[rev-vdW-DF2] hafnium nitride HfN in P6₃/mmc, substitutional O impurity at the N site, on 1 of 16 sublattice sites: mean density of states in a window of roughly ±0.4 eV centred on EF = 0.198 states/eV per atom
[MS1] manganese nickel sulfide MnNi₂S₆ in C2/m, 2D sheet, 2 ML: net magnetic moment μ = 0.3 Bohr magnetons per atom
[vdW-DF-cx] CsCl-type RhIn in Pm-3m, Sn substituting for In, 1 in 16: mean density of states in a window of roughly ±0.4 eV centred on EF = 0.546 states/eV per atom
[HSE06] CoVO4 in C2/m, (001) surface, 11.8 Å film (remark: doubtful: it includes the strain energy of another functional's geometry): surface formation energy = 0.9 J/m^2
[r²SCAN+rVV10] Li3 S4 Sb1 in I4̄2m, substitutional Sn impurity at the Sb site, on 1 of 8 sublattice sites: substitution energy = 0.7 eV
[HSE06] Sr-Cu-Bi compound SrCuBi in P6̄m2, (112̄0)-oriented surface, slab thickness = 4.5 Å (remark: doubtful: it includes the strain energy of another functional's geometry): surface formation energy = 0.6 J/m^2
[PBEsol] indium copper hafnium selenide InCuHfSe₃ in Cmcm, neutral Cu antisite on the Hf site, pure-element reservoirs, 36-atom supercell: E_f = 4.4 eV
[PET-OMAD-S (machine-learned potential)] hafnium germanide HfGe in Fm3̄m: atomic volume = 19 Å³ per atom
[r2SCAN] FeCu4Pd4 in I4/mmm: net magnetic moment μ = 0.5 Bohr magnetons per atom
[r²SCAN+D3(BJ)] zirconium tin sulfide ZrSnS₄ in C2/m, neutral O at an interstitial site, 36-atom simulation cell: maximum change in position of a host atom = 0.575 Å
[HSE12] strontium bismuth oxide Sr₇Bi₃O₂ in I4/mmm, substitutional Ba impurity at the Sr site (site 3 of 3), on 1 of 14 sublattice sites: mean density of states in a window of roughly ±0.4 eV centred on EF = 0.347 states/eV per atom
[r2SCAN] Ca-Ir-Sn compound Ca₃IrSn₃ in P1̄, neutral interstitial Ca, pure-element reservoirs, 28-atom supercell: E_f = 1.2 eV
[SG4] W3B2 in P4/mbm, Ga substituting for B, 1 in 12: mean density of states in a window of roughly ±0.4 eV centred on EF = 0.453 states/eV per atom
[PBEsol] B3Si in Imma, Sn substituting for Si (site 2 of 2), 1 in 8: substitution energy = 1.0 eV
[MACE-MPA-0 (machine-learned potential)] Cs2N3Br in P4/mbm (remark: without LO-TO splitting): highest-frequency Γ mode without LO–TO splitting = 2285 1/cm
[SOGGA11] chalcopyrite CuBS₂, substitutional Bi impurity at the Cu site, on 1 of 8 sublattice sites: substitution energy = 4.8 eV